First-principles data

MACE-MPA-0 (machine-learned potential) run on ordered YAs₀.₅Sb₀.₅ in P3m1, #156 finished: shear modulus (Hill average) = 40.82 GPa, Young's modulus (Hill average) = 101.3 GPa, elastic constant C11 = 106.3 GPa, elastic constant C12 = 35.08 GPa, elastic constant C13 = 45.81 GPa, elastic constant C33 = 126.2 GPa
MACE-MPA-0 (machine-learned potential) run on Al6 Ga1 P7 in R3m, #160 finished: shear modulus (Hill average) = 43.72 GPa, Young's modulus (Hill average) = 113.5 GPa, elastic constant C11 = 163.7 GPa, elastic constant C12 = 64.87 GPa, elastic constant C13 = 52.26 GPa, elastic constant C33 = 174.3 GPa
SevenNet-0 (machine-learned potential) run on Al3 Co2 in P3̄m1, #164 finished: shear modulus (Hill average) = 53.53 GPa, Young's modulus (Hill average) = 141.3 GPa, elastic constant C11 = 190.1 GPa, elastic constant C12 = 100.5 GPa, elastic constant C13 = 82.48 GPa, elastic constant C33 = 272.9 GPa
DFT (PBEsol) run on wurtzite indium monophosphide finished: shear modulus (Hill average) = 31.91 GPa, Young's modulus (Hill average) = 82.55 GPa, elastic constant C11 = 112.9 GPa, elastic constant C12 = 48.92 GPa, elastic constant C13 = 36.59 GPa [measured: InP (F-43m): shear modulus = 33 GPa, Young's modulus = 86 GPa]
PET-OMat-S (machine-learned potential) run on Co8 Cr1 in I4/mmm, #139 finished: shear modulus (Hill average) = 106.3 GPa, Young's modulus (Hill average) = 260.1 GPa, elastic constant C11 = 328.5 GPa, elastic constant C12 = 27.32 GPa, elastic constant C13 = 115.4 GPa, elastic constant C33 = 237.0 GPa
PET-OMAD-S (machine-learned potential) run on Cd1 Pb2 S6 Sn3 in C2/m, #12 finished: shear modulus (Hill average) = 20.47 GPa, Young's modulus (Hill average) = 53.94 GPa, Poisson's ratio (Hill average) = 0.318, longitudinal speed of sound in a polycrystal = 3.504 km/s, transverse speed of sound in a polycrystal = 1.812 km/s, elastic Debye temperature = 209.8 K
DFT (PBEsol) run on Co2 Fe1 Ni9 in P4/mmm, #123 finished: shear modulus (Hill average) = 112.9 GPa, Young's modulus (Hill average) = 291.8 GPa, elastic constant C11 = 325.6 GPa, elastic constant C12 = 188.4 GPa, elastic constant C13 = 188.0 GPa, elastic constant C33 = 324.6 GPa
PET-OMat-S (machine-learned potential) run on Cl6 La1 Na3 in R3, #146 finished: shear modulus (Hill average) = 7.52 GPa, Young's modulus (Hill average) = 19.93 GPa, elastic constant C11 = 29.77 GPa, elastic constant C12 = 15.64 GPa, elastic constant C13 = 13.70 GPa, elastic constant C33 = 26.52 GPa
DFT (r2SCAN) run on Tl2ZnSnSe4 in I-42m finished: shear modulus (Hill average) = 14.84 GPa, Young's modulus (Hill average) = 38.12 GPa, elastic constant C11 = 45.27 GPa, elastic constant C12 = 18.69 GPa, elastic constant C13 = 15.79 GPa
SevenNet-l3i5 (machine-learned potential) run on Ni1 Pd2 Si4 in R3̄m, #166 finished: shear modulus (Hill average) = 20.48 GPa, Young's modulus (Hill average) = 58.19 GPa, elastic constant C11 = 127.3 GPa, elastic constant C12 = 106.2 GPa, elastic constant C13 = 118.4 GPa, elastic constant C33 = 217.2 GPa
EAM (force field) run on CoCu in P-3m1 finished: shear modulus (Hill average) = 56.57 GPa, Young's modulus (Hill average) = 150.1 GPa, elastic constant C11 = 250.7 GPa, elastic constant C12 = 108.8 GPa, elastic constant C13 = 82.91 GPa, elastic constant C33 = 253.1 GPa
SevenNet-0 (machine-learned potential) run on Zr4Ru2NiGa in R-3m finished: shear modulus (Hill average) = 23.29 GPa, Young's modulus (Hill average) = 66.11 GPa, elastic constant C11 = 185.1 GPa, elastic constant C12 = 135.9 GPa, elastic constant C13 = 116.2 GPa, elastic constant C33 = 146.6 GPa
PET-OMat-S (machine-learned potential) run on MgHg2Be2Te5 in I-4m2 finished: shear modulus (Hill average) = 17.76 GPa, Young's modulus (Hill average) = 46.59 GPa, elastic constant C11 = 66.64 GPa, elastic constant C12 = 20.25 GPa, elastic constant C13 = 34.60 GPa, elastic constant C33 = 60.18 GPa
PET-OMat-S (machine-learned potential) run on Br6 Cs1 K1 Mo1 in F4̄3m, #216 finished: shear modulus (Hill average) = 2.84 GPa, Young's modulus (Hill average) = 7.71 GPa, elastic constant C11 = 12.38 GPa, elastic constant C12 = 7.45 GPa, elastic constant C44 = 3.12 GPa, Poisson's ratio (Hill average) = 0.359
MACE-MPA-0 (machine-learned potential) run on Ba4AsBr5 in Immm finished: shear modulus (Hill average) = 10.62 GPa, Young's modulus (Hill average) = 27.05 GPa, Poisson's ratio (Hill average) = 0.274, longitudinal speed of sound in a polycrystal = 2.876 km/s, transverse speed of sound in a polycrystal = 1.605 km/s, elastic Debye temperature = 154.0 K
PET-OMat-S (machine-learned potential) run on Co1 La1 P1 Si1 in P4/nmm, #129, on the lattice of LaIrSiP finished: shear modulus (Hill average) = 41.29 GPa, Young's modulus (Hill average) = 103.1 GPa, elastic constant C11 = 128.0 GPa, elastic constant C12 = 43.63 GPa, elastic constant C13 = 44.03 GPa, elastic constant C33 = 99.16 GPa
PET-OMat-S (machine-learned potential) run on Zr8Ru3Pd in P4/mmm, on the lattice of Ti8Ru3Pd finished: shear modulus (Hill average) = 98.57 GPa, Young's modulus (Hill average) = 266.1 GPa, elastic constant C11 = 442.5 GPa, elastic constant C12 = 247.0 GPa, elastic constant C13 = 234.5 GPa, elastic constant C33 = 361.9 GPa
MACE-MPA-0 (machine-learned potential) run on Be1 Te2 Zn1 in I4̄2d, #122 finished: shear modulus (Hill average) = 27.83 GPa, Young's modulus (Hill average) = 71.67 GPa, elastic constant C11 = 82.81 GPa, elastic constant C12 = 43.79 GPa, elastic constant C13 = 44.40 GPa, elastic constant C33 = 76.26 GPa
DFT (PBEsol) run on ordered SnS₀.₈Se₀.₂ in I4/m, #87 finished: shear modulus (Hill average) = 31.36 GPa, Young's modulus (Hill average) = 80.07 GPa, elastic constant C11 = 131.4 GPa, elastic constant C12 = 32.51 GPa, elastic constant C13 = 14.45 GPa, elastic constant C33 = 151.6 GPa
PET-OMat-S (machine-learned potential) run on Ag1 Zn1 Zr6 in Pm3̄, #200 finished: shear modulus (Hill average) = 48.37 GPa, Young's modulus (Hill average) = 124.0 GPa, elastic constant C11 = 203.0 GPa, elastic constant C12 = 40.59 GPa, elastic constant C44 = 33.73 GPa, Poisson's ratio (Hill average) = 0.282
MACE-MPA-0 (machine-learned potential) run on Sc4FeCu3 in Pmmm finished: shear modulus (Hill average) = 44.29 GPa, Young's modulus (Hill average) = 113.5 GPa, Poisson's ratio (Hill average) = 0.281, longitudinal speed of sound in a polycrystal = 5.256 km/s, transverse speed of sound in a polycrystal = 2.899 km/s, elastic Debye temperature = 375.6 K
rVV10 run on Bi1 Sb1 Se1 Te2 in R3m, #160 finished: shear modulus (Hill average) = 21.08 GPa, Young's modulus (Hill average) = 53.04 GPa, elastic constant C11 = 74.70 GPa, elastic constant C12 = 20.76 GPa, elastic constant C13 = 25.17 GPa, elastic constant C33 = 44.95 GPa
PET-OMat-S (machine-learned potential) run on Fe2 Re1 Si3 in Cmmm, #65 finished: shear modulus (Hill average) = 77.34 GPa, Young's modulus (Hill average) = 201.3 GPa, Poisson's ratio (Hill average) = 0.301, longitudinal speed of sound in a polycrystal = 6.070 km/s, transverse speed of sound in a polycrystal = 3.237 km/s, elastic Debye temperature = 443.3 K
CHGNet 0.3.0 (machine-learned potential) run on Mg3 Mn1 N2 O1 in P4/mmm, #123 finished: shear modulus (Hill average) = 46.83 GPa, Young's modulus (Hill average) = 120.4 GPa, elastic constant C11 = 178.8 GPa, elastic constant C12 = 61.42 GPa, elastic constant C13 = 47.76 GPa, elastic constant C33 = 172.8 GPa
SevenNet-l3i5 (machine-learned potential) run on Ca1 K2 O4 Sn1 in P2/m, #10 finished: shear modulus (Hill average) = 43.99 GPa, Young's modulus (Hill average) = 110.4 GPa, Poisson's ratio (Hill average) = 0.255, longitudinal speed of sound in a polycrystal = 5.754 km/s, transverse speed of sound in a polycrystal = 3.301 km/s, elastic Debye temperature = 438.1 K
MACE-MPA-0 (machine-learned potential) run on InAl3AsSb3 in Pmm2 finished: shear modulus (Hill average) = 23.61 GPa, Young's modulus (Hill average) = 61.58 GPa, Poisson's ratio (Hill average) = 0.304, Vickers hardness (empirical estimate) = 3.565 GPa, longitudinal speed of sound in a polycrystal = 4.325 km/s, transverse speed of sound in a polycrystal = 2.295 km/s
SevenNet-0+D3(BJ) (machine-learned potential) run on Cd3Mg2Se5 in Imm2 finished: shear modulus (Hill average) = 14.04 GPa, Young's modulus (Hill average) = 38.46 GPa, Poisson's ratio (Hill average) = 0.370, longitudinal speed of sound in a polycrystal = 3.803 km/s, transverse speed of sound in a polycrystal = 1.728 km/s, elastic Debye temperature = 192.0 K
PET-OMAD-S (machine-learned potential) run on ordered InAs₀.₅P₀.₅ in Imma, #74 finished: shear modulus (Hill average) = 31.30 GPa, Young's modulus (Hill average) = 81.56 GPa, highest zone-centre vibration of the computed cell = 244.2 cm⁻¹, energy relative to the P4/nmm order = 1.273 meV/atom, Poisson's ratio (Hill average) = 0.303, longitudinal speed of sound in a polycrystal = 4.131 km/s
PET-OMat-S (machine-learned potential) run on Co1 Pd5 Si3 in I4̄m2, #119 finished: shear modulus (Hill average) = 49.81 GPa, Young's modulus (Hill average) = 135.1 GPa, elastic constant C11 = 222.6 GPa, elastic constant C12 = 133.3 GPa, elastic constant C13 = 115.0 GPa, elastic constant C33 = 239.4 GPa
MACE-MPA-0 (machine-learned potential) run on Cu1 Mn1 O3 Se1 Sr2 in P4/nmm, #129 finished: shear modulus (Hill average) = 26.14 GPa, Young's modulus (Hill average) = 68.98 GPa, elastic constant C11 = 135.7 GPa, elastic constant C12 = 52.02 GPa, elastic constant C13 = 36.24 GPa, elastic constant C33 = 79.39 GPa
MACE-MPA-0 (machine-learned potential) run on Co2 Mo1 Pt1 Si5 in Cm, #8 finished: shear modulus (Hill average) = 48.56 GPa, Young's modulus (Hill average) = 133.3 GPa, Poisson's ratio (Hill average) = 0.373, longitudinal speed of sound in a polycrystal = 5.866 km/s, transverse speed of sound in a polycrystal = 2.643 km/s, elastic Debye temperature = 363.2 K
SevenNet-0 (machine-learned potential) run on ordered In₀.₅Al₀.₅As₀.₇₅Sb₀.₂₅ in Fmm2, #42 finished: shear modulus (Hill average) = 20.46 GPa, Young's modulus (Hill average) = 54.26 GPa, Poisson's ratio (Hill average) = 0.326, Vickers hardness (empirical estimate) = 3.090 GPa, longitudinal speed of sound in a polycrystal = 4.120 km/s, transverse speed of sound in a polycrystal = 2.094 km/s